Compound & Symmetry & Functional & Energy of formation [eV per atom] \\
\hline
MgWN2 & P63/mmc & DFT (r2SCAN) & -1.1 \\
Ca2Ti5O9 & P-1 & r2SCAN+U & -3.2 \\
S₂Sc & C2/m & DFT (r2SCAN) & -1.8 \\
CrO₂₄Sr₇Ta₄V₄ & Pc & r2SCAN+U & -3.1 \\
TaSbO5 & Cc & hybrid DFT (HSE06) & -2.1 \\
Nb₃Pd₇Te₂ & Immm & DFT-PBEsol & -0.4 \\
HHf₂S & P4/nmm & r2SCAN+rVV10 & -1.0 \\
DyYGaAlO6 & P-1 & DFT (r2SCAN) & -3.3 \\